DD-r2SCAN gives lithium incorporated on the gallium sublattice next to magnesium incorporated on the gallium sublattice in α-GaN (total magnetization (μB): 1 for q = 0, 2 for q = -1, metastable minimum for q = 0) (remark: may be a broken-symmetry spin state) a mass-weighted displacement ΔQ between the charge states (0/-1) of 1.85 amu^½ Å and a largest displacement of an atom between the charge states (0/-1) of 0.19 Å. DD-r2SCAN predicts that magnesium incorporated on the silicon sublattice next to a silicon vacancy in 4H-SiC (Si_k–Si_k site pair, M(q = +1) = 1 μ_B, M(q = 0) = 0 μ_B) (remark: the spin is unsure; may be a broken-symmetry spin state; the same atoms are lower as another defect) has a mass-weighted displacement ΔQ between the charge states (+1/0) of 0.94 amu^½ Å and a largest displacement of an atom between the charge states (+1/0) of 0.12 Å. HISS gives Cd on C's site in C [Fd-3m] (net spin 3 μB at charge +1 and 2 μB at charge 0) a mass-weighted displacement ΔQ between the charge states (+1/0) of 0.60 amu^½ Å and a largest displacement of an atom between the charge states (+1/0) of 0.04 Å. DD-r2SCAN gives Si on Al's site next to a vacancy of N in wurtzite AlN [P63mc] (net spin 1 μB at charge -1 and 0 μB at charge -2, in a metastable form at charge -2) (remark: one charge is never the lowest (negative U)) a mass-weighted displacement ΔQ between the charge states (-1/-2) of 1.30 amu^½ Å and a largest displacement of an atom between the charge states (-1/-2) of 0.13 Å. DD-r2SCAN gives Fe on Ga's site next to interstitial H in beta-Ga2O3 [C2/m] (on the Ga site with 6 O neighbours at a mean 2.00 Å, net spin 4 μB at charge +2 and 5 μB at charge +1) (remark: the pair isn't bound at some charges) a mass-weighted displacement ΔQ between the charge states (+2/+1) of 1.88 amu^½ Å and a largest displacement of an atom between the charge states (+2/+1) of 0.15 Å. HSE gives gallium incorporated on the hafnium sublattice next to an oxygen vacancy in ordered Hf0.5Zr0.5O2 [Pc] (O site, 2 Hf + 1 Zr neighbours at a mean 2.11 Å, net moment 1 μB at charge -2 and 0 μB at charge -3) (remark: it has rearranged away from the named sites) a mass-weighted displacement ΔQ between the charge states (-2/-3) of 3.41 amu^½ Å and a largest displacement of an atom between the charge states (-2/-3) of 0.31 Å. HSE predicts that C on Si's site near the interface of Al2O3 on 4H-SiC(0001) (1.0 Å into the 4H-SiC from interface 1, the Si face, (0001), of 4H-SiC against Al2O3, at a site bonded to 3 C + 1 O) (remark: one site in one model; includes a wider rearrangement of the stack; not converged with the cell's size; an unsure charge correction; this method missed its lab check; includes rebonding) has a mass-weighted displacement ΔQ between the charge states (0/-2) of 18.0 amu^½ Å. HISS gives bismuth incorporated on the zirconium sublattice in monoclinic ZrO2 (total magnetization (μB): 0 for q = +1, 1 for q = 0) (remark: one charge is never the lowest (negative U)) a mass-weighted displacement ΔQ between the charge states (+1/0) of 1.61 amu^½ Å and a largest displacement of an atom between the charge states (+1/0) of 0.16 Å. HISS gives nitrogen incorporated on the oxygen sublattice next to a hydrogen interstitial defect in bixbyite In2O3 [Ia-3] (total magnetization (μB): 1 for q = +1, 0 for q = 0, metastable minimum for q = +1) (remark: one charge is never the lowest (negative U)) a mass-weighted displacement ΔQ between the charge states (+1/0) of 2.75 amu^½ Å and a largest displacement of an atom between the charge states (+1/0) of 0.15 Å. HSE predicts that interstitial oxygen close to the interface of SiO2 with the (11-20) face of 4H-SiC (d = 0.6 Å from interface 1 into a-SiO2, bonding: 2 Si (q = +2), 2 Si (q = -2)) (remark: one site in one model; the defect moves or rebonds away from this site; this method missed its lab check; includes rebonding) has a mass-weighted displacement ΔQ between the charge states (+2/0) of 8.4 amu^½ Å.